PBEsol predicts that isolated Ir_ad on Cl:Si(100)-(2×1) (one Si–Cl bond per dimer atom) (remark: the same calculation in r2SCAN+rVV10 missed its lab check on barriers; the adatom is metastable, as it's lower once it enters or rearranges the surface; it may sink or react before it hops; it lies within the top layers, so is no ordinary adatom) has an Ea for hopping along the second-fastest diffusion direction of 1.643 eV. PBEsol gives a lone Ru ad-atom directly on AlN(10-10), with no layer in between (remark: the same calculation in r2SCAN+rVV10 missed its lab check on barriers; assumes that the spin changes freely along the path; functionals disagree on its spin) an Ea for hopping along the second-fastest diffusion direction of 1.630 eV. RPBE gives one Rh atom adsorbed on bare NiSi(010) (Pnma, b < a and b < c) (remark: the same calculation in r2SCAN+rVV10 missed its lab check on barriers; the thin slab distorts; the surface is metastable, as it has a lower form) an Ea for hopping along the second-fastest diffusion direction of 2.611 eV.